Au3Cu (space group Pm-3m), W substituting for Au, 1 in 24
functional: GGA-PBEsol
substitution energy: 2.05 eV

Sn2MoNbS8 (space group Pmm2), titanium-for-tin substitution (Ti_Sn) (site 2 of 2), 1 in every 4 substituted
functional: BEEF-vdW
substitution energy: -2.97 eV